Calculated properties

SevenNet-0 (machine-learned potential) predicts that Be1 Cu2 S3 Se1 Sn1 (space group P1, #1) has a S-wave velocity of the polycrystalline material of 2.319 km s⁻¹ and a θ_D from the mean sound velocity of 288.2 K.
hybrid DFT (HSE06) gives TiNbRu4Rh2Al4 (space group C2/m) a S-wave velocity of the polycrystalline material of 3.832 km s⁻¹ and a θ_D from the mean sound velocity of 530.0 K.